{"compound": "Zr3CuAs", "space_group": "Cmcm", "method": "GGA-PBEsol", "E_f [eV/atom]": -0.45}
{"compound": "Sc5Cu4Al", "space_group": "P4/mmm", "system": "uniaxial strain ε = +4.5% along [100]", "method": "GGA-PBEsol", "D(E) averaged from about 0.2 eV below to about 0.2 eV above E_F [states/eV per atom]": 0.717, "E_strain [meV per atom]": 7.756, "axial stress under uniaxial loading (tensile positive) [GPa]": 3.116}
{"compound": "MgZnO2", "space_group": "Pna21", "method": "DFT-LDA", "volume per atom [Å³ per atom]": 11.6}
{"compound": "CaNi2Al", "space_group": "P4/mmm", "method": "HSE06 hybrid DFT", "remark": "doubtful", "⟨v_F⟩ [10⁵ m/s]": 4.606}
{"compound": "AcLaTl2Te3Se", "space_group": "C2/m", "system": "Cm-ordered, unlike-pair fraction 42%", "method": "GGA-PBEsol", "E_f [eV/atom]": -1.15}
{"compound": "Zr3Ni4", "space_group": "I4/mmm", "method": "r2SCAN+rVV10", "E_f [eV/atom]": -0.26}
{"compound": "BeSe", "space_group": "P-3m1", "system": "on the lattice of BeS", "method": "GLLB-SC", "directionally averaged hole effective mass (harmonic mean) [m_e]": 0.459}
{"compound": "CoPtNi5", "space_group": "R3m", "method": "MACE-MPA-0 (machine-learned potential)", "isotropic shear modulus μ (Hill approximation) [GPa]": 93.50, "Young's modulus (Voigt–Reuss–Hill average) [GPa]": 244.6, "elastic constant C11 [GPa]": 376.3, "elastic constant C12 [GPa]": 156.8, "elastic constant C13 [GPa]": 123.9, "elastic constant C33 [GPa]": 353.4}
{"compound": "Ca4PS2Cl", "space_group": "I4/mmm", "method": "GGA-PBEsol", "volume per atom [Å³ per atom]": 23.1}
{"compound": "Hf2Ti2Al3", "space_group": "P6/mmm", "system": "uniaxial strain ε = +1.5% along [1-100]", "method": "SCAN+rVV10", "D(E) averaged from about 0.2 eV below to about 0.2 eV above E_F [states/eV per atom]": 0.470, "E_strain [meV per atom]": 2.585, "axial stress under uniaxial loading (tensile positive) [GPa]": 3.115}
{"compound": "Si3GeS8", "space_group": "I-42m", "method": "DFT-LDA", "remark": "doubtful: it includes the strain energy of another functional's geometry", "E_f [eV/atom]": -0.62}
{"compound": "Cr2Co3Cu", "space_group": "P4/mmm", "system": "in the unit cell of Cr2Rh3Cu", "method": "PBEsol+DMFT", "maximum PM-phase persistent d-shell moment [μB]": 0.848, "largest instantaneous d-shell moment m_inst [μB]": 2.329, "quasiparticle mass enhancement": 1.919}